Simulation summary

r²SCAN ΔSCF on r²SCAN+rVV10 geometries run on clean GaAs(110), surface As atom (bonded to 3 Ga, and to Ta of the adsorbate; 0.1 Å below the adsorbate-free surface's top heavy atom) beside intact adsorbed Ta(NMe2)5, at a coverage of 0.74/nm² (remark: its lab check passed, but had no case like this) finished: core-level As 3d5/2 binding-energy shift (relative to the substrate's own line) = -0.30 eV, initial-state part of the As 3d5/2 shift (relative to the substrate's own line) = -0.45 eV, final-state (screening) part of the As 3d5/2 shift (relative to the substrate's own line) = 0.15 eV